orthorhombic Y$_{2}$PtB$_{10}$ (#55) by r2SCAN => cell volume per atom 10.3 A^3/atom
monoclinic Ni$_{3}$Ti(PO$_{4}$)$_{4}$ (#6) by r2SCAN+U => cell volume per atom 11.0 A^3/atom
scheelite-type europium orthoniobate by r2SCAN => cell volume per atom 12.9 A^3/atom
orthorhombic SrBi$_{3}$ (#71) by r2SCAN+rVV10 => cell volume per atom 32.3 A^3/atom
tetragonal CoGa$_{2}$O$_{4}$ (cobalt gallate) (#91) by r2SCAN+U => cell volume per atom 10.3 A^3/atom
FeIr3Zn2 (Cmmm) by r2SCAN => cell volume per atom 13.5 A^3/atom
monoclinic KAgSrCl$_{4}$ (#11) by r2SCAN+rVV10 => cell volume per atom 27.6 A^3/atom
monoclinic Eu$_{2}$GaI (#11) by r2SCAN+rVV10 => cell volume per atom 31.1 A^3/atom